Q: What does r2SCAN+rVV10 give for HoMg(110) [Pm-3m] on an Ag2BaGeS4(110) [I-42m] substrate?
A: The minimum distance across the interface d_min is 2.37 Å and the interface dipole potential step ΔV is 0.26 eV.

Task: estimate the r2SCAN+rVV10 result for P-3m1 PtSe2(0001) on P42/mnm SnO2(100).
Answer: minimum distance across the interface d_min 2.91 Å and interface dipole potential step ΔV -1.22 eV

Q: What does r2SCAN+rVV10 give for CaAg(010) [Cmcm] on a La2O2S(0001) [P-3m1] substrate?
A: The minimum distance across the interface d_min is 2.34 Å and the interface dipole potential step ΔV is 0.77 eV.

Task: estimate the r2SCAN+rVV10 result for LiF(100) [Fm-3m] on a Ge(100) [Fd-3m] substrate.
Answer: closest atomic contact across the interface 2.67 Å and interfacial dipole shift -1.17 eV